Crystal; Symmetry; Functional; Remark; B/G; Longitudinal wave velocity [km/s]; Shear wave velocity [km/s]; Average acoustic velocity [km/s]; Debye temperature [K]; Lower limit of lattice thermal conductivity [W/(m K)]
Mg9La2Ca; R-3m; DFT-r2SCAN; metallic, and in good metals electrons carry most of the heat; 1.86; 4.71; 2.64; 2.93; 289; 0.61
BaBeF4; Pnma; DFT-r2SCAN; -; 3.22; 4.38; 2.05; 2.31; 288; 0.83